{"compound": "GdOF", "space_group": "R-3m", "system": "at 300 K", "method": "DFT-r2SCAN", "median mean free path of heat-carrying phonons [nm]": 24, "median phonon group velocity (heat-carrying modes) [km/s]": 2.7, "median relaxation time τ of the heat carriers [ps]": 8.9}
{"compound": "Y2CF2", "space_group": "P-3m1", "method": "r²SCAN + spin-orbit coupling", "remark": "The undoped crystal's own electrons and holes change the coefficient by 10 μV/K or more up to 10¹⁸ per cm³ at 900 K, and the second set's often at heavier doping and lower temperature too. Those values hang on the gap, and on giving electrons and holes the same relaxation time. r2SCAN usually makes a gap too narrow. HSE06 gives these bands a gap of 1.94 eV", "intrinsic σ/τ at 900 K [×10¹⁸ per Ω m s]": 0.0042}
{"compound": "monoclinic MoInO4F", "space_group": "No. 12", "system": "conduction electrons", "method": "HSE06 + spin-orbit coupling", "absolute Seebeck coefficient S(T = 600 K) at doping level N = 1e+18 cm⁻³ [μV K⁻¹]": -748, "absolute Seebeck coefficient S(T = 600 K) at doping level N = 1e+19 cm⁻³ [μV K⁻¹]": -550, "absolute Seebeck coefficient S(T = 600 K) at doping level N = 1e+20 cm⁻³ [μV K⁻¹]": -351, "absolute Seebeck coefficient S(T = 600 K) at doping level N = 1e+21 cm⁻³ [μV K⁻¹]": -155}
{"compound": "hexagonal samarium nickel aluminum sulfide Sm3NiAlS7", "space_group": "No. 173", "system": "at 300 K", "method": "DFT-r2SCAN", "frequency at 50% cumulative lattice thermal conductivity for 100 nm grains [cm^-1]": 45, "frequency at 90% cumulative lattice thermal conductivity for 100 nm grains [cm^-1]": 108}